| crystal | symmetry | method | result |
|---|---|---|---|
| CoFe2RuSb8 | P2/m | r2SCAN | states at the Fermi level per eV per atom of its element (Fe 3d) 0.23; states at the Fermi level per eV per atom of its element (Co 3d) 0.15; states at the Fermi level per eV per atom of its element (Ru 4d) 0.14; states at the Fermi level per eV per atom of its element (Sb 5s) 0.009; states at the Fermi level per eV per atom of its element (Sb 5p) 0.088 |
| Sr4BiTe2Br | I4/mmm | r2SCAN shifted to the HSE06 gap + SOC | refractive index at 589 nm (across c) 2.84; refractive index at 589 nm (along c) 2.77 |